DFT results

crystal & system & method & remark & result \\
\hline
Mo–Br bond scission in MoBr* to give Mo* and Br* on Si-terminated tetragonal MoSi$_{2}$(112) in the presence of 12.1 preadsorbed O per nm² & 1.24 nm² of surface per periodic cell & harmonic transition-state theory on rev-vdW-DF2 & this method missed its lab check on clean surfaces' barriers; the surface itself rearranges; the layer rearranges into a higher form than its reference, and a lower one may exist; the layer has a lower arrangement that the search missed; may include a further rebuilding of the surface & log10 of the forward rate coefficient in s⁻¹ at 200 °C 10.0; log10 of the forward rate coefficient in s⁻¹ at 300 °C 10.4; log10 of the forward rate coefficient in s⁻¹ at 400 °C 10.7 \\
Mo(NH)Br$_{3}$* → MoNBr$_{3}$* + H* on the Mo/N-terminated β-Mo$_{2}$N(001) surface & - & harmonic transition-state theory on RPBE//rev-vdW-DF2 & the program warned about an electronic state & log10 of the forward rate coefficient in s⁻¹ at 200 °C 3.9; log10 of the forward rate coefficient in s⁻¹ at 300 °C 5.5; log10 of the forward rate coefficient in s⁻¹ at 400 °C 6.6 \\
NHN* → N$_{2}$* + H* on Rh(111) & - & harmonic transition-state theory on r2SCAN+rVV10//rev-vdW-DF2 & the same calculation in rev-vdW-DF2 missed its lab check on barriers; the saddle is mainly another motion than the bond's breaking; the slab's lower magnetic state isn't used & log10 of the forward rate coefficient in s⁻¹ at 200 °C 5.9; log10 of the forward rate coefficient in s⁻¹ at 300 °C 7.3; log10 of the forward rate coefficient in s⁻¹ at 400 °C 8.3; log10 of the reverse reaction rate per site in s⁻¹ at unit coverages and 300 °C -4.7 \\
CH$_{3}$CH$_{2}$OH* + F* → CH$_{3}$CH$_{2}$O* + HF* step on the (111) surface of Ir & - & harmonic transition-state theory on rev-vdW-DF2 & this method missed its lab check on barriers; a lower minimum lies just before the saddle & log10 of the forward rate coefficient in s⁻¹ per surface site at 200 °C, for unit coverages of the reactants 12.9; log10 of the forward rate coefficient in s⁻¹ per surface site at 300 °C, for unit coverages of the reactants 13.1; log10 of the forward rate coefficient in s⁻¹ per surface site at 400 °C, for unit coverages of the reactants 13.1 \\
MoOCl$_{3}$* + Zn* → MoOCl$_{2}$* + ZnCl* step on the (110) surface of Mo & - & harmonic transition-state theory on r2SCAN+rVV10//rev-vdW-DF2 & the same calculation in rev-vdW-DF2 missed its lab check on barriers; only an estimate, as no saddle converged & log10 of the forward rate coefficient in s⁻¹ per surface site at 200 °C, for unit coverages of the reactants 5.1; log10 of the forward rate coefficient in s⁻¹ per surface site at 300 °C, for unit coverages of the reactants 6.5; log10 of the forward rate coefficient in s⁻¹ per surface site at 400 °C, for unit coverages of the reactants 7.4; log10 of the reverse reaction rate per site in s⁻¹ at unit coverages and 300 °C 8.9 \\
dissociation of adsorbed SiCl$_{3}$ into SiCl$_{2}$* and Cl* on Si-terminated NbSi$_{2}$(10-12) & - & harmonic transition-state theory on rev-vdW-DF2 & this method missed its lab check on barriers & log10 of the forward rate coefficient in s⁻¹ at 200 °C 11.2; log10 of the forward rate coefficient in s⁻¹ at 300 °C 11.4; log10 of the forward rate coefficient in s⁻¹ at 400 °C 11.6; log10 of the reverse reaction rate per site in s⁻¹ at unit coverages and 300 °C 7.9 \\
the reaction CN* → C* + N* on Al-terminated RuAl(100) & - & harmonic transition-state theory on optB88-vdW//rev-vdW-DF2 & the same calculation in rev-vdW-DF2 missed its lab check on barriers & log10 of the forward rate coefficient in s⁻¹ at 200 °C -10.1; log10 of the forward rate coefficient in s⁻¹ at 300 °C -6.4; log10 of the forward rate coefficient in s⁻¹ at 400 °C -3.8; log10 of the reverse reaction rate per site in s⁻¹ at unit coverages and 300 °C 1.5 \\
decomposition of adsorbed SiHBr to adsorbed SiH and adsorbed Br on silicon-terminated TiSi(210) (indexed with b < c < a) & - & harmonic transition-state theory on RPBE//rev-vdW-DF2 & - & log10 of the forward rate coefficient in s⁻¹ at 200 °C 11.1; log10 of the forward rate coefficient in s⁻¹ at 300 °C 11.4; log10 of the forward rate coefficient in s⁻¹ at 400 °C 11.6; log10 of the reverse reaction rate per site in s⁻¹ at unit coverages and 300 °C 10.8 \\
CH$_{3}$CH$_{2}$CH* → CH$_{3}$CH$_{2}$C* + H* step on the Si-terminated PtSi(011) slab (axes b < a < c) & - & harmonic transition-state theory on optB88-vdW//rev-vdW-DF2 & the same calculation in rev-vdW-DF2 missed its lab check on barriers & log10 of the forward rate coefficient in s⁻¹ at 200 °C -2.4; log10 of the forward rate coefficient in s⁻¹ at 300 °C 0.3; log10 of the forward rate coefficient in s⁻¹ at 400 °C 2.2 \\
CH$_{2}$CHCHCH* → CH$_{2}$CHCCH* + H* on Ru(10-15) & - & harmonic transition-state theory on RPBE//rev-vdW-DF2 & - & log10 of the forward rate coefficient in s⁻¹ at 200 °C 10.0; log10 of the forward rate coefficient in s⁻¹ at 300 °C 10.5; log10 of the forward rate coefficient in s⁻¹ at 400 °C 10.9; log10 of the reverse reaction rate per site in s⁻¹ at unit coverages and 300 °C 5.9 \\
bromine transfer from adsorbed Ta(NH$_{3}$)Br$_{3}$ to the N-terminated ε-TaN(10-11) surface to form adsorbed Ta(NH$_{3}$)Br$_{2}$ & - & harmonic transition-state theory on RPBE//rev-vdW-DF2 & - & log10 of the forward rate coefficient in s⁻¹ at 200 °C 12.1; log10 of the forward rate coefficient in s⁻¹ at 300 °C 12.3; log10 of the forward rate coefficient in s⁻¹ at 400 °C 12.4; log10 of the reverse reaction rate per site in s⁻¹ at unit coverages and 300 °C 6.3 \\
dissociation of adsorbed SiBr$_{2}$I$_{2}$ into SiBrI$_{2}$* and Br* on Si-terminated TaSi$_{2}$(10-12) & - & harmonic transition-state theory on r2SCAN+rVV10//rev-vdW-DF2 & the same calculation in rev-vdW-DF2 missed its lab check on barriers; the path may rise further; only an estimate, as no saddle converged; further bonds break past the saddle & log10 of the forward rate coefficient in s⁻¹ at 200 °C 9.0; log10 of the forward rate coefficient in s⁻¹ at 300 °C 9.7; log10 of the forward rate coefficient in s⁻¹ at 400 °C 10.1; log10 of the reverse reaction rate per site in s⁻¹ at unit coverages and 300 °C -4.1; common logarithm of the reaction probability per molecule striking the surface from the gas at 300 °C -2.5 \\
reaction Ir(CH3CH(CH2)CH3)F5* → Ir(CH3C(CH2)CH3)F5* + H* on Al/Ir-terminated IrAl(110) & - & harmonic transition-state theory on RPBE//rev-vdW-DF2 & a bond is so stretched that an adsorbate may be little more than its pieces & log10 of the forward rate coefficient in s⁻¹ at 200 °C 6.7; log10 of the forward rate coefficient in s⁻¹ at 300 °C 7.9; log10 of the forward rate coefficient in s⁻¹ at 400 °C 8.7 \\
scission of surface-bound HI into adsorbed H and I on the Si-terminated (011) plane of IrSi (Miller indices referred to axes with b < a < c) & - & harmonic transition-state theory on RPBE//rev-vdW-DF2 & the saddle is mainly another motion than the bond's breaking; the reactant is unbound in this method, so this means little & log10 of the forward rate coefficient in s⁻¹ at 200 °C 12.2; log10 of the forward rate coefficient in s⁻¹ at 300 °C 12.3; log10 of the forward rate coefficient in s⁻¹ at 400 °C 12.4 \\
reaction Rh(C2H4)2(Cp)* → Rh(cyclo[CCHCHCHCH])(C2H4)2* + H* on Al/Rh-terminated RhAl(110) & - & harmonic transition-state theory on optB88-vdW//rev-vdW-DF2 & the same calculation in rev-vdW-DF2 missed its lab check on barriers & log10 of the forward rate coefficient in s⁻¹ at 200 °C 7.9; log10 of the forward rate coefficient in s⁻¹ at 300 °C 8.7; log10 of the forward rate coefficient in s⁻¹ at 400 °C 9.3; log10 of the reverse reaction rate per site in s⁻¹ at unit coverages and 300 °C -0.7; common logarithm of the reaction probability per molecule striking the surface from the gas at 300 °C -1.6 \\
the reaction CH2CCCCH2* → CH2CC* + CH2C* on Sc/Si-terminated ScSi(010) (axes c < a < b) & - & harmonic transition-state theory on rev-vdW-DF2 & this method missed its lab check on barriers & log10 of the forward rate coefficient in s⁻¹ at 200 °C -0.5; log10 of the forward rate coefficient in s⁻¹ at 300 °C 1.8; log10 of the forward rate coefficient in s⁻¹ at 400 °C 3.5; log10 of the reverse reaction rate per site in s⁻¹ at unit coverages and 300 °C 4.1; common logarithm of the reaction probability per molecule striking the surface from the gas at 300 °C 0.0 \\
dissociation of adsorbed H$_{2}$ into 2 adsorbed H atoms on Ni/Si-terminated NiSi(111) & - & harmonic transition-state theory on optB88-vdW//rev-vdW-DF2 & the same calculation in rev-vdW-DF2 missed its lab check on barriers & log10 of the forward rate coefficient in s⁻¹ at 200 °C 7.1; log10 of the forward rate coefficient in s⁻¹ at 300 °C 7.5; log10 of the forward rate coefficient in s⁻¹ at 400 °C 7.7; log10 of the reverse reaction rate per site in s⁻¹ at unit coverages and 300 °C 1.5; common logarithm of the reaction probability per molecule striking the surface from the gas at 300 °C -3.3 \\
bond scission of adsorbed CH$_{3}$NCH that gives CH$_{3}$N* and CH* on the Al-terminated (110) surface of Al$_{3}$Ti & - & harmonic transition-state theory on rev-vdW-DF2 & this method missed its lab check on barriers & log10 of the forward rate coefficient in s⁻¹ at 200 °C 7.9; log10 of the forward rate coefficient in s⁻¹ at 300 °C 8.9; log10 of the forward rate coefficient in s⁻¹ at 400 °C 9.6; log10 of the reverse reaction rate per site in s⁻¹ at unit coverages and 300 °C -0.5 \\
elementary step Al(N(CH$_{3}$)$_{2}$)(Cp)* → Al(Cp)* + N(CH$_{3}$)$_{2}$* on the Al/Ni termination of NiAl(110) & - & harmonic transition-state theory on r2SCAN+rVV10//rev-vdW-DF2 & the same calculation in rev-vdW-DF2 missed its lab check on barriers & log10 of the forward rate coefficient in s⁻¹ at 200 °C 5.3; log10 of the forward rate coefficient in s⁻¹ at 300 °C 6.6; log10 of the forward rate coefficient in s⁻¹ at 400 °C 7.6; log10 of the reverse reaction rate per site in s⁻¹ at unit coverages and 300 °C 9.2 \\
Si$_{2}$Cl$_{6}$(ads) → 2 SiCl$_{3}$(ads) on CoSi$_{2}$(111) with Si termination & - & harmonic transition-state theory on optB88-vdW//rev-vdW-DF2 & the same calculation in rev-vdW-DF2 missed its lab check on barriers; only an estimate, as no saddle converged & log10 of the forward rate coefficient in s⁻¹ at 200 °C -3.9; log10 of the forward rate coefficient in s⁻¹ at 300 °C -1.0; log10 of the forward rate coefficient in s⁻¹ at 400 °C 1.1; log10 of the reverse reaction rate per site in s⁻¹ at unit coverages and 300 °C -14.2; common logarithm of the reaction probability per molecule striking the surface from the gas at 300 °C -12.7 \\
elementary step CCN* + * → C2* + N* on C54-TiSi$_{2}$(111) with Si termination & - & harmonic transition-state theory on RPBE//rev-vdW-DF2 & the surface itself rearranges; a much lower path may exist & log10 of the forward rate coefficient in s⁻¹ at 200 °C -0.7; log10 of the forward rate coefficient in s⁻¹ at 300 °C 1.8; log10 of the forward rate coefficient in s⁻¹ at 400 °C 3.5; log10 of the reverse reaction rate per site in s⁻¹ at unit coverages and 300 °C -0.2 \\
reaction Ni(acac)* → Ni(CH3C(O)CHC(CH2)O)* + H* on Si-terminated NiSi2(111) & acac: acetylacetonate & harmonic transition-state theory on rev-vdW-DF2 & this method missed its lab check on barriers; the barrier may be far too high, as the path may not begin at the reactant's lowest pose & log10 of the forward rate coefficient in s⁻¹ at 200 °C 1.0; log10 of the forward rate coefficient in s⁻¹ at 300 °C 3.2; log10 of the forward rate coefficient in s⁻¹ at 400 °C 4.6; log10 of the reverse reaction rate per site in s⁻¹ at unit coverages and 300 °C 2.1 \\
the reaction SiFI3* → SiFI2* + I* on Co/Si-terminated CoSi(100) & - & harmonic transition-state theory on RPBE//rev-vdW-DF2 & the barrier may be too low, as DFT didn't follow the whole path & log10 of the forward rate coefficient in s⁻¹ at 200 °C 11.7; log10 of the forward rate coefficient in s⁻¹ at 300 °C 11.8; log10 of the forward rate coefficient in s⁻¹ at 400 °C 11.9; log10 of the reverse reaction rate per site in s⁻¹ at unit coverages and 300 °C 5.8; common logarithm of the reaction probability per molecule striking the surface from the gas at 300 °C 0.0 \\
elementary step SiCl$_{3}$OH* + * → SiCl$_{2}$OH* + Cl* on tetragonal WSi$_{2}$(112) with Si termination & - & harmonic transition-state theory on rev-vdW-DF2 & this method missed its lab check on barriers & log10 of the forward rate coefficient in s⁻¹ at 200 °C 5.7; log10 of the forward rate coefficient in s⁻¹ at 300 °C 6.8; log10 of the forward rate coefficient in s⁻¹ at 400 °C 7.6; log10 of the reverse reaction rate per site in s⁻¹ at unit coverages and 300 °C -4.3; common logarithm of the reaction probability per molecule striking the surface from the gas at 300 °C -5.8 \\
elementary step CH$_{3}$CHC* → CH$_{2}$CHC* + H* at the Al/Sc-terminated (111) surface of Al$_{3}$Sc & - & harmonic transition-state theory on optB88-vdW//rev-vdW-DF2 & the same calculation in rev-vdW-DF2 missed its lab check on barriers & log10 of the forward rate coefficient in s⁻¹ at 200 °C 5.5; log10 of the forward rate coefficient in s⁻¹ at 300 °C 6.7; log10 of the forward rate coefficient in s⁻¹ at 400 °C 7.5; log10 of the reverse reaction rate per site in s⁻¹ at unit coverages and 300 °C 8.7 \\